Calculated properties

ordered Ba0.5Sr0.5Ag2SnS2Se2 (P2) was studied in SCAN+rVV10 (remark: doubtful: it includes the strain energy of another functional's geometry), where its ΔH_mix relative to BaAg2SnS2Se2 (C2) and SrAg2SnS2Se2 (C2) equals -1.190 meV atom⁻¹.